1. bare Ru(0001), C atom (in C11H13Hf; bonded to 3 H and Hf, and to 3 Ru of the surface) of reacted HfCp2Me2 (split into C11H13Hf (on Ru) and CH3 (on Ru)), coverage 0.99 per nm²: r2SCAN on r2SCAN+rVV10 geometries (remark: other products may be lower) ground-state Bader charge of C -0.41 e, net Bader charge of the core-ionized carbon atom, core-hole charge included -1.13 e, increase in the adsorbate's Bader electron population with the core hole (an overestimate of the charge transfer) 0.83
2. amorphous SiO<sub>2</sub> with 4.1 OH groups/nm², C atom (in a molecule with no bond to the surface; bonded to 3 H and Si; one of 3 alike) of intact adsorbed trimethyl(pyrrolidino)silane, coverage 0.69 per nm²: r2SCAN on r2SCAN+rVV10 geometries (remark: one small patch, and a learned potential made the glass; the surface is metastable, as it has a lower form; at best metastable, as a reacted form is lower) ground-state Bader charge of C -0.75 e, net Bader charge of the core-ionized carbon atom, core-hole charge included -1.40 e, increase in the adsorbate's Bader electron population with the core hole (an overestimate of the charge transfer) 0.05, initial-state ΔBE(C 1s) range across like atoms (max − min) 0.32 eV
3. (0001)-oriented α-Al<sub>2</sub>O<sub>3</sub> with its surface hydroxylated to 15.3 bridging OH per nm², C atom (bonded to 2 O and C) of intact adsorbed CF3COOH, coverage 0.73 per nm²: r2SCAN on r2SCAN+rVV10 geometries (remark: partly dissociated, with a bond stretched by over 18%) ground-state Bader charge of C 1.78 e
4. (-111)-oriented monoclinic HfO<sub>2</sub> after surface hydroxylation (2.3 × 10¹⁴ terminal and 2.3 × 10¹⁴ bridging OH groups/cm²), C atom (bonded to 2 H and 2 C; 2.4 Å above the adsorbate-free surface's top heavy atom; one of 3 alike) of intact adsorbed HexSH, coverage 0.76 per nm²: r2SCAN on r2SCAN+rVV10 geometries ground-state Bader charge of C 0.07 e, net Bader charge of the core-ionized carbon atom, core-hole charge included -1.07 e, increase in the adsorbate's Bader electron population with the core hole (an overestimate of the charge transfer) 0.08, initial-state ΔBE(C 1s) range across like atoms (max − min) 0.37 eV